r2SCAN gives hexagonal AuSn in #194 (structure type NiAs, shear plane (0001), shear direction [2-1-10], other σ<sub>ij</sub> = 0) (remark: not checked against measurements; approximate; only a few wavevectors were tested) an elastic-instability-limited theoretical strength (true stress) of 3.34 GPa and an engineering shear strain γ at first instability of 15.0 %.